First-principles data

Crystal & Space group & System & Functional & Remark & Result \\
\hline
Ge(100)-(2×1) with one OH and one H coadsorbed on each dimer in a non-alternating arrangement along the row & - & Cl atom (no bond to the surface; accepting an H bond from O) of reacted Cl2 (split into Cl (on Ge) and Cl (with no bond to the surface)), coverage = 0.78/nm2 & r²SCAN ΔSCF on r²SCAN+rVV10 geometries & not checked against measurements; other products may be lower & Cl 2p3/2 core-level shift (CLS) from Cl bonded to Cl in the free Cl2 molecule -6.13 eV; chlorine 2p3/2 binding energy shift excluding final-state relaxation (measured from Cl bonded to one neighbouring Cl in Cl2 vapour) -3.18 eV; final-state contribution to the Cl 2p3/2 core-level shift relative to Cl bonded to Cl in gas-phase Cl2 -2.95 eV \\
Zr substituting for Co at the coincidence interface of Si-terminated CoSi2(111) with Ta-terminated WC-type TaN(0001) & - & one solute per 0.86 nm² of interface, lattice-matched at 7:12 surface cells with a 10.9° twist, mismatch strain of -2.2% and -2.2% taken up by TaN & RPBE & the same calculation in r2SCAN missed its lab check; an idealized interface, with no sites tried inside the TaN; the conductor would break within itself first & Rice-Wang strengthening energy per solute atom (positive = strengthening, negative = embrittling), solute remaining on the TaN surface 1.22 eV \\
beta-gallium oxide & - & vacancy–Sn complex (VO–SnGa), occupying the Ga(6 O, mean 2.00 Å) and O(4 Ga, mean 2.01 Å) sites, net magnetization 1 μB in charge state +2 and 0 μB in charge state +1, metastable configuration in charge states +2 and +1 & r²SCAN + one-dimensional multiphonon theory with HSE06 coupling & one charge is never the lowest (negative U); the pair isn't bound at some charges; the host also self-traps holes; the repulsion is overstated; such values missed their lab check badly, and real capture can be far faster & σ_p (direct multiphonon, 300 K, q = +1) 1.5e-20 cm² \\
an extra In atom in amorphous Zn2SiO4 & - & charge +3, Fermi level at mid-gap, mean over cells' lowest sites & HSE06 on r²SCAN geometries & not checked against measurements; a learned potential made the glass & solution energy relative to an isolated In atom -3.75 eV \\
tetragonal SrTiO3 & I4/mcm & Mo on Ti's site, charge 0, spin 1, about C4h symmetry, nucleus: O with 1 Mo at 1.96 Å, 1 Ti at 1.97 Å and 2 Sr at 2.70 to 2.71 Å, 1.96 Å from the atom with the most spin, mean of 4 alike & DD-PBE0 on HSE06 geometries & some of the distortion may be the host's own & isotropic ¹⁷O hyperfine constant A_iso 1.66 MHz; ¹⁷O anisotropic hfi parameter (A∥ − a)/2 -2.88 MHz; quadrupolar coupling constant χ of oxygen-17 -1.18 MHz; integrated spin magnetization in the atom's Voronoi volume 0.040 electrons \\
Al–CH3CH(CH2)CH3 bond cleavage in Al(CH3CH(CH2)CH3)(EtCp)*, giving Al(EtCp)* and CH3CH(CH2)CH3*, on Al/Ru-terminated RuAl(110) & - & - & harmonic transition-state theory on RPBE//rev-vdW-DF2 & an adsorbate's ring lies on the surface, and has nearly left its metal & log10 of the forward rate constant in s⁻¹ at 200 °C 5.4; log10 of the forward rate constant in s⁻¹ at 300 °C 6.6; log10 of the forward rate constant in s⁻¹ at 400 °C 7.4 \\
SiO2 layer on Si0.75Ge0.25(001) strained to match silicon in-plane & - & Si dangling bond (backed by two Si and one Ge, a model of the Pb1 centre) near the interface, 1.0 Å into the Si0.75Ge0.25 from interface 1, total charge 0, reaction: Si• + NH3 → Si-NH2 + H & HSE06 + transition-state theory with a kT/h prefactor & one path at one site in one model; the bonds that change differ from those named; the released atom ends up bonded, not free; not checked against measurements & order of magnitude, log10(k/s⁻¹), of the forward rate with zero-point vibrational energy correction at 125 °C -7.0; order of magnitude, log10(k/s⁻¹), of the forward rate with zero-point vibrational energy correction at 400 °C 1.4 \\
reaction Ir(acac)(CO)2* + O* → Ir(acac)(CO)* + CO2* on Ir(211) precovered with 7.7 O per nm² & - & 1.82 nm² cell, acac: acetylacetonate & rev-vdW-DF2 & this method missed its lab check on clean surfaces' barriers; an adsorbed state may be short-lived; it may split as it lands; the path may rise further; only an estimate, as no saddle converged & barrier height from the separately adsorbed reactants 0.89 eV \\
cubic yttrium oxide & Ia-3 & yttrium–oxygen divacancy (VY–VO), charge -2, spin 1/2, on the Y site with 6 O at a mean 2.28 Å, about C1 symmetry, nucleus: Y with 5 O at 2.11 to 2.34 Å, 3.7 Å from the atom with the most spin & DFT-HSE06 & hardly checked against measurements for such a metal; the orbital term is left out, and may be large; the isotropic part lacks core polarization & smallest-magnitude principal component of A(⁸⁹Y) -27.5 MHz; ⁸⁹Y hyperfine A-tensor eigenvalue of second-largest magnitude -27.8 MHz; ⁸⁹Y principal hyperfine coupling constant (largest in magnitude) -38.8 MHz \\
non-crystalline In-Ga oxide of metal composition In:Ga = 2:1 & - & O atom (neighbours In at 2.12 Å (which has 6 O), In at 2.16 Å (5 O), In at 2.20 Å (7 O), In at 2.27 Å (6 O)), quenched, defect-free, sample ID 2, 1 eV broadening applied, energy calibrant: measured ZnO peak & r²SCAN with half a core hole & such values missed their lab check; a learned potential made the glass & onset energy of the oxygen K-edge NEXAFS spectrum at the 0.25 Mb level 531.55 eV; centre of gravity of the oxygen K-edge X-ray absorption spectrum over 528–548 eV 538.67 eV; E_peak (O K-edge XAS, peak 1 of 3) 533.4 eV; O K-edge NEXAFS peak energy (2nd peak out of 3) 538.2 eV; O K-edge XANES peak position (peak 3 of 3) 545.2 eV \\
gas-phase addition WO2Cl2 + SiCl(CH3)3 → WO(Si(CH3)3(O))Cl3 & - & - & transition-state theory with Eckart tunneling on r²SCAN-D4//ωB97X-D3(BJ) & not checked against measurements; may be far slower at low pressure & log₁₀ of the second-order rate constant (cm³ molecule⁻¹ s⁻¹) in the infinite-pressure limit at 100 °C -24.1; log₁₀ of the second-order rate constant (cm³ molecule⁻¹ s⁻¹) in the infinite-pressure limit at 200 °C -22.4; log₁₀ of the second-order rate constant (cm³ molecule⁻¹ s⁻¹) in the infinite-pressure limit at 300 °C -21.2; log₁₀ of the second-order rate constant (cm³ molecule⁻¹ s⁻¹) in the infinite-pressure limit at 400 °C -20.3 \\
a bilayer of WSSe (S-W-Se from the bottom) on WSSe (Se-W-S from the bottom) sliding from AbA BcB to AbA CaC stacking & - & under a vertical pressure of 4 GPa, sites lettered from the bottom, anions in capitals & rev-vdW-DF2 & not checked against measurements; sensitive to the choice of valence shells & barrier height along the sliding path 40.35 meV per unit cell; sliding energy barrier per unit area 4.456 meV Å⁻²; peak interlayer shear stress τ_max 1197 MPa \\